{"formula": "(001) face of bare monoclinic ZrO2", "case": "ordered monolayer of the phosphonic acid C10H6F17O3P (R-PO(OH)2 → RPO3H* + H*, R = 1H,1H,2H,2H-perfluorodecyl, H* on a surface anion), 3.73 molecules per nm², 1 per cell", "xc": "BEEF-vdW on rev-vdW-DF2 geometries", "remark": "not checked against measurements; the surface may rebuild to a lower form", "reaction energy per molecule (from the uncoated surface and the gas, negative if favourable) [eV]": -3.36}
{"formula": "2×2 Si(111) (adatoms plus rest atoms), clean", "case": "etch step XeF2(g) → F (on 1 Si) + XeF (on 1 Si) (XeF2 breaking its Xe-F bond), 1.54 nm² cell", "xc": "r²SCAN+rVV10", "zero-point correction to the reaction energy (from the separated reactants to the product) [eV]": 0.04}
{"formula": "protonolysis reaction SiCl(OH)3(g) + H2O(g) → Si(OH)4(g) + HCl(g)", "xc": "transition-state theory with Eckart tunneling on r²SCAN-D4//ωB97X-D3(BJ)", "remark": "the same calculation in ωB97M-V missed its lab check on rates; part of the path wasn't followed, so the barrier may be higher", "log10 of the rate constant in cm³ molecule⁻¹ s⁻¹ (100 °C, high-pressure limit)": -21.1, "log10 of the rate constant in cm³ molecule⁻¹ s⁻¹ (200 °C, high-pressure limit)": -19.6, "log10 of the rate constant in cm³ molecule⁻¹ s⁻¹ (300 °C, high-pressure limit)": -18.7, "log10 of the rate constant in cm³ molecule⁻¹ s⁻¹ (400 °C, high-pressure limit)": -18.0}
{"formula": "amorphous In-Zn-O with In:Zn = 1:2", "case": "In atom (bonded to 5 O; 2.68 Å from the defect) (the lower in shift of 2 such) at interstitial H (charge -1; as a hydroxyl; nearest metals Zn at 2.5 Å, Zn at 2.6 Å, Zn at 2.6 Å, In at 2.7 Å and In at 2.7 Å)", "xc": "r2SCAN", "remark": "not checked against measurements; a learned potential made the glass; it may ionize in a larger cell; metals trap two of the electrons, and in HSE06 such forms are almost never as stable as charge +1; includes a lasting rearrangement of the glass; without the cell's charged background, about 0.2 eV higher per unit of positive charge; with the core hole its sign may differ", "initial-state In 1s binding-energy shift (relative to its element's mean in the defect-free film) [eV]": 0.15, "initial-state In 1s binding-energy shift (relative to the same atom without the defect) [eV]": 0.08}
{"formula": "H2O2 adsorbed on Rh(111) with a precoverage of 9.9 CO nm⁻²", "case": "1.01 nm² cell", "xc": "r²SCAN+rVV10//rev-vdW-DF2", "remark": "the same calculation in rev-vdW-DF2 missed its lab check on clean surfaces; the slab's lower magnetic state isn't used", "adsorption energy (negative if bound) [eV]": -0.96}
{"formula": "amorphous Ga-Zn-O with Ga:Zn = 1:1", "case": "36 Zn atoms, defect-free, quenched sample 7", "xc": "r2SCAN", "remark": "not checked against measurements; a learned potential made the glass", "standard deviation over atoms of the initial-state Zn 1s shift [eV]": 0.28, "lowest initial-state Zn 1s binding-energy shift (relative to their mean) [eV]": -0.86, "highest initial-state Zn 1s binding-energy shift (relative to their mean) [eV]": 0.49}
{"formula": "pristine (001) facet of m-HfO2", "case": "surface Hf atom (bonded to 5 O, and to Cl of the adsorbate; 0.9 Å below the adsorbate-free surface's top heavy atom) beside intact adsorbed Si2Cl6, coverage 0.95 per nm²", "xc": "HSE06 ΔSCF on r²SCAN+rVV10 geometries", "remark": "its lab check passed, but had no case like this; the surface is metastable, as it has a lower form; its calibration, in a metal, may not carry over; at best metastable, as a reacted form is lower; less sure for a transition metal in a compound", "core-level Hf 4f7/2 binding energy (from the vacuum level of the adsorbate-free surface, calibrated to one measured line) [eV]": 22.28}
{"formula": "aqueous oxidation of the Si-P bond of SiH2(OH)-PH2 (a cluster model of phosphorus-doped silicon) by H2O2 with HF", "case": "3 further explicit waters, etchant at 1 mol/L, its parts already together, multistep oxidation", "xc": "LC-ωPBE-D3(BJ)/SMD//B3LYP-D4", "remark": "this method missed its lab check", "Gibbs energy barrier at 25 °C (largest rise from the reactants or any minimum reached first) [kJ/mol]": 112.4, "log10 of the Eyring rate per bond in s⁻¹ (25 °C, 1 mol/L of preassociated etchant)": -6.9}
{"formula": "clean Y2O3(111) surface of the bixbyite phase", "case": "reaction Y(tfac)3* + 3 H* (on O) → Y vacancy holding 3 H + Y(tfac)3(g) (tfac = trifluoroacetylacetonate) at a top Y atom (originally bonded to 5 O), 1.94 nm² cell", "xc": "HSE06-D3(BJ)//r²SCAN+rVV10", "remark": "not checked against measurements; a state may be metastable", "desorption energy of the etch product [eV]": 5.82}
{"formula": "SiO2(101) (α-cristobalite, 4.9 single silanols/nm²)", "case": "band of the Hf-O stretch of O bonded to Hf and Mg (mixed with the Mg-O stretch of O bonded to Hf and Mg; one mode per cell) at the reacting site after the step Mg-O-H* + HfCl4 → Mg-O-HfCl3* + HCl (earlier: MgCp2 binds at O-H and loses Cp as CpH, then H2O replaces the grafted group's Cp with OH, releasing CpH), 1.6 nm² cell", "xc": "r²SCAN+rVV10", "remark": "the product may have lower forms", "mean length of the stretching bonds [Å]": 1.826, "Cartesian force constant between the bond's two atoms (along the bond) [eV/Å²]": 36.3, "share of the named motion in the band [%]": 47}
{"formula": "decomposition of adsorbed CHCHCCCH to adsorbed C2H2 and adsorbed CHCC on Co/Si-terminated CoSi2(110)", "xc": "RPBE//rev-vdW-DF2", "remark": "the surface itself rearranges", "activation barrier from the adsorbed reactant [eV]": 1.56}
{"formula": "ordered Hf0.5Zr0.5O2", "sg": "No. 7", "case": "substitutional Ta on the Hf site (Ta_Hf), polar orthorhombic phase, Hf and Zr in alternate (001) planes, charge -1, spin 1, about C1 symmetry, nucleus: Zr with 7 O at 2.05 to 2.33 Å, 3.36 Å from the atom with the most spin", "xc": "HSE06", "net spin on the atom (in its Voronoi cell) [electrons]": 0.039, "net s spin on the atom (in its PAW sphere) [electrons]": 0.002, "net d spin on the atom (in its PAW sphere) [electrons]": 0.029}
{"formula": "ordered ZnSe0.25S0.75", "sg": "No. 215", "case": "substitutional Sb on the S site (Sb_S), an ordered alloy", "xc": "HSE06", "remark": "not checked against measurements", "zero phonon line (electron capture at charge 0) [eV]": 1.62, "relaxation energy (electron capture at charge 0) [eV]": 0.49, "mean phonon energy (electron capture at charge 0) [meV]": 25, "lower bound on the Huang Rhys factor (electron capture at charge 0)": 19.6, "classical barrier to nonradiative capture (electron capture at charge 0) [eV]": 0.65, "emission peak if radiative (electron capture at charge 0) [eV]": 1.13}
{"formula": "V_O in a-In-Ga-Sn-O (In:Ga:Sn = 4:1:1)", "case": "mean over 3 sites with 3 In + 1 Sn around the O site", "xc": "HSE06", "remark": "a learned potential made the glass; not checked against measurements; the RPA puts such levels lower in energy; leaves out sites that trap nothing; some of its traps are shallow in r2SCAN, and may ionise in a larger cell", "transition level below conduction band (+2/0) [eV]": -0.48, "transition level below conduction band (+2/0, after any downhill hop at each charge) [eV]": -0.88, "transition level below conduction band (+2/0, with both charges kept at one site) [eV]": -0.12}
{"formula": "Ir(hfac) adsorbed on Ir(100)", "case": "hfac: hexafluoroacetylacetonate", "xc": "rev-vdW-DF2", "net Bader charge on the adsorbate [e]": -0.79, "work function change on adsorption (one adsorbate per 1.86 nm²) [eV]": 0.06, "highest harmonic wavenumber of the adsorbate [cm-1]": 2991}
{"formula": "CH3OH(ads) → CH3O(ads) + H(ads) on Mo(321) at a C6H6 precoverage of 1.2 nm⁻²", "case": "1.67 nm² cell", "xc": "rev-vdW-DF2", "O-H distance in the transition state (breaking bond) [Å]": 1.29, "magnitude of the transition state's imaginary frequency (rigid slab) [cm-1]": 1375, "net Bader charge on the adsorbate in the transition state [e]": -0.44, "zero-point correction to the forward barrier [eV]": -0.20}
{"formula": "amorphous In-Zn-O with In:Zn = 1:5", "case": "O atom (bonded to 1 In and 3 Zn; 3.12 Å from the defect) at two interstitial H from a split H2 (charge 0; as one H on metal and a hydroxyl; the metals nearest to either H are Zn at 1.6 Å, Zn at 2.4 Å, Zn at 2.5 Å, In at 2.6 Å and In at 2.7 Å)", "xc": "r2SCAN", "remark": "not checked against measurements; a learned potential made the glass; includes a lasting rearrangement of the glass; with the core hole its sign may differ", "initial-state O 1s binding-energy shift (relative to its element's mean in the defect-free film) [eV]": -0.52, "initial-state O 1s binding-energy shift (relative to the same atom without the defect) [eV]": -0.47}
{"formula": "amorphous InGaZnO4", "case": "reaction Zn-O + H2 → Zn-H + H-O of one molecule with one Zn-O bond, at one 2.05 Å bond picked for a low transition state, with the attacked Zn bonded to 4 O, and the leaving O to 2 Ga and 2 Zn at angles of 99°, 113° and 126° to the bond", "xc": "r²SCAN on r²SCAN+rVV10 geometries", "remark": "not checked against measurements; a learned potential made the glass; the search is unsure in glasses with a metal", "energy of the molecule beside the bond before it reacts (relative to the free gas and the empty glass) [eV]": 0.02}
{"formula": "aqueous-phase reaction between Si(OH)2(NH2)(OSiH3) and H2O2 forming Si(OH)2(NH2)(OOH) and SiH3(OH)", "case": "undissociated molecules at 1 mol/L in pure water, no explicit solvent", "xc": "ωB97M-V/SMD//B3LYP-D4", "remark": "checked against only a few measurements", "Gibbs energy of reaction at 25 °C [kJ/mol]": 25.6, "electronic energy of reaction [kJ/mol]": 28.0}
{"formula": "wurtzite aluminium nitride", "case": "S–Zn defect pair (S_N–Zn_Al), charge +1, spin 1/2, about Cs symmetry, nucleus: Zn with 3 N at 1.91 to 2.14 Å and 1 S at 2.23 Å, part of the defect, 2.14 Å from the atom with the most spin", "xc": "HSE06", "net spin on the atom (in its Voronoi cell) [electrons]": 0.050, "net s spin on the atom (in its PAW sphere) [electrons]": -0.011, "net p spin on the atom (in its PAW sphere) [electrons]": 0.023, "net d spin on the atom (in its PAW sphere) [electrons]": 0.041}
{"formula": "aqueous Si–N bond breaking in Si(NH2)(OH)2–N(SiH3)2 (model cluster for silicon nitride) by the HO2⁻ ion without breaking its O–O bond", "case": "3 further explicit waters, etchant at 1 mol/L, associative path", "xc": "r²SCAN-D4/SMD//B3LYP-D4", "remark": "this method missed its lab check; the change with temperature is unreliable; ωB97M-V's Si-N barriers are far below those from measured etch rates", "log10 of the Eyring rate per bond in s⁻¹ (80 °C, 1 mol/L of etchant)": 4.8}
{"formula": "In-Ga-Zn oxide (amorphous, 1:3:2 metal atomic ratio)", "case": "O atom (neighbours Ga at 1.78 Å (which has 3 O), Zn at 2.01 Å (5 O), In at 2.12 Å (5 O); 2.69 Å from the defect) at an O vacancy holding one H (charge +1; as H on metal; the missing O was bonded to 2 Ga and 1 Zn; nearest metals Ga at 1.8 Å, Ga at 1.9 Å, Zn at 2.2 Å, Ga at 2.9 Å and Zn at 3.4 Å)", "xc": "LAK ΔSCF on r²SCAN geometries", "remark": "not checked against measurements; a learned potential made the glass; without the cell's charged background, about 0.2 eV higher per unit of positive charge", "core-level O 1s binding-energy shift (relative to its element's mean in the defect-free film) [eV]": 0.00}
{"formula": "•N≡Ga3 dangling bond with an added F, near the interface of Si3N4 on polar-face Al0.25Ga0.75N", "case": "1.0 Å into the Al0.25Ga0.75N from interface 2, the N face, (000-1), of Al0.25Ga0.75N against Si3N4", "xc": "TASK", "remark": "one site in one model; a lower structure may be missing; the passivant doesn't stay bonded at the defect; the defect moves or rebonds away from this site; its depth differs with its charge; the same calculation in HSE06 missed its lab check", "transition level above valence band of Al0.25Ga0.75N (-1/-2) [eV]": 1.59}
{"formula": "Br:CdS in the wurtzite (P6₃mc) structure at [Br] = 2.8×10²⁰ cm⁻³, i.e. 1.39% of the S sites", "case": "periodic array of neutral dopants, at the undoped r2SCAN+rVV10 lattice, no spin-orbit coupling", "xc": "TASK on r²SCAN geometries", "remark": "not checked against measurements", "dopant scattering potential for electrons (rms matrix element times cell volume, between states 0.31 Å⁻¹ apart and 0.46 eV from the band edge) [eV Å³]": 180}
{"formula": "W(110), with half a layer of O in threefold hollows (2×1)", "case": "Cl atom (in Cl3Ti; bonded to Ti, and to 2 W of the surface) of the adsorbed product of the step TiCl4 → TiCl3* + Cl*, coverage 0.88 per nm²", "xc": "RPBE ΔSCF on r²SCAN+rVV10 geometries", "remark": "its lab check passed, but had no case like this; the product may have lower forms", "core-level Cl 2p3/2 binding energy (from the Fermi level, calibrated to one measured line) [eV]": 198.88}
{"formula": "alpha-aluminum(III) oxide", "case": "Hf–Mg defect pair (Hf_Al–Mg_Al), charge +1, spin 1/2, about C1 symmetry, nucleus: O with 3 Al at 1.84 to 2.02 Å and 1 Mg at 2.36 Å, with the most spin", "xc": "DD-PBE0 on HSE06 geometries", "isotropic ¹⁷O hyperfine coupling a [MHz]": -57.0, "axial ¹⁷O hyperfine coupling b (A∥ = a + 2b) [MHz]": -103, "quadrupole coupling eQVzz/h of ¹⁷O [MHz]": -11.3, "net spin on the atom (in its Voronoi cell) [electrons]": 0.653}
{"formula": "cubic ZnS (F-43m) doped with I on 6.25% of the S sites (1.6×10²¹ cm⁻³)", "case": "periodic array of neutral dopants, at the undoped r2SCAN lattice", "xc": "r2SCAN", "remark": "not checked against measurements", "change from spin-orbit coupling in the Fermi level's depth in the band (undoped host with as many electrons in rigid bands) [eV]": 0.000}
{"formula": "zinc-blende GaP", "sg": "F-43m", "case": "Ga on P's site, charge +1, spin 3/2, about Td symmetry, nucleus: P with 4 Ga at 2.34 to 2.37 Å, 3.88 Å from the atom with the most spin, mean of 12 alike", "xc": "HSE06", "remark": "the ground state is unsure", "net spin on the atom (in its Voronoi cell) [electrons]": 0.058, "net s spin on the atom (in its PAW sphere) [electrons]": 0.003, "net p spin on the atom (in its PAW sphere) [electrons]": 0.032, "net d spin on the atom (in its PAW sphere) [electrons]": 0.002}
{"formula": "0.25 ML O(hcp)/Ru(0001)-(2×2)", "case": "Hf atom (bonded to O and 11 C, and to O of the surface) of intact adsorbed Hf(MeCp)2Me(OMe), coverage 0.57 per nm²", "xc": "PBEsol ΔSCF on r²SCAN+rVV10 geometries", "remark": "its lab check passed, but had no case like this; its calibration, in a metal, may not carry over; at best metastable, as a reacted form is lower; less sure for a transition metal in a compound", "core-level Hf 4f7/2 binding energy (from the Fermi level, calibrated to one measured line) [eV]": 15.62}
{"formula": "hafnium disilicide", "sg": "No. 63", "case": "free-standing (001) slab, 1.09 nm thick,, 6 atomic layers", "xc": "RPBE on rescaled r²SCAN geometries", "remark": "not checked against measurements", "excess energy over the bulk crystal (0 K) [eV/atom]": 0.246, "excess energy per nominal surface area (0 K) [J/m²]": 1.30}
{"formula": "dipalladium silicide", "sg": "No. 189", "case": "Ti impurity, rich limits set by the pure elements or spontaneous vacancies, ignoring other compounds", "xc": "PBEsol on r²SCAN geometries", "remark": "the same calculation in r2SCAN missed its lab check", "equilibrium activation energy of diffusion by Pd vacancies, from its most stable site (Pd-rich) [eV]": 4.81, "equilibrium activation energy of diffusion by Pd vacancies, from its most stable site (Si-rich) [eV]": 1.99}
{"formula": "the reaction C2H6* → 2 CH3* on Si-terminated Mo5Si3(110)", "xc": "optB88-vdW//rev-vdW-DF2", "remark": "the same calculation in rev-vdW-DF2 missed its lab check", "activation barrier from the adsorbed reactant [eV]": 2.58, "energy of the transition state relative to the gas-phase reactant [eV]": 2.27}